Computed values

crystal; case; theory; remark; binding energy Eb of the zirconium 3d5/2 level with respect to the vacuum level of the surface without adsorbates (calibrated to one measured line) [eV]
hydroxylated monoclinic ZrO2(-111), with 4.5 bridging OH per nm²; "surface Zr atom (bonded to 6 O, and to Cl of the adsorbate; 1.3 Å below the adsorbate-free surface's top heavy atom) beside the adsorbed product of the step O-H* + AlMe2Cl → O-AlMeCl* + CH4, coverage 0.75 per nm²"; HSE06 ΔSCF on r2SCAN+rVV10 geometries; "its lab check passed, but had no case like this; its calibration, in a metal, may not carry over; the product may have lower forms; less sure for a transition metal in a compound"; 186.56